| crystal | space group | case | method | formation energy [eV/atom] |
|---|---|---|---|---|
| Ge2SnSiO8 | P1, triclinic | (1+1) SL | MACE-MPA-0 (machine-learned potential) | -2.0 |